| formula | space group | case | method | remark | result |
|---|---|---|---|---|---|
| BiSc2N3 | Immm | (010) surface, 9.6 Å film | HSE | - | ionization potential (IP) 4.1 eV |
| Mo2Si3C5 | #160 | substitutional Sb on the Si site (SbSi) (site 3 of 3), substituted fraction x = 1/12 | r²SCAN | - | mean density of states in a window of roughly ±0.4 eV centred on E_F 0.325 states/eV per atom |
| PdZrWS6 | #8 | substitutional Cl on the S site (ClS) (site 3 of 6), substituted fraction x = 1/18 | GGA-PBE | - | mean density of states in a window of roughly ±0.4 eV centred on E_F 0.201 states/eV per atom |
| Al4P2AsSb | R3m | (11-20) surface, 8.1 Å film | PET-MAD-S 1.6 (machine-learned potential) | - | surface energy 0.7 J m-2 |
| NbWMo2O8 | #1 | - | LDA | - | volume 11 Å³/atom |
| Sn | #194 | (0001) facet, d_slab = 15.4 Å, hydrogen termination | GGA-PBE | doubtful | workfunction 4.6 eV |
| HfMoC | #157 | substitutional B on the C site (BC) (site 1 of 2), substituted fraction x = 1/9 | GGA-PBE | doubtful: it includes the strain energy of another functional's geometry | substitutional energy 0.7 eV |
| α-quartz GeO2 | P3221 | (0001) surface, 5.7 Å film | SCAN | doubtful: it includes the strain energy of another functional's geometry | surface energy 1.9 J m-2 |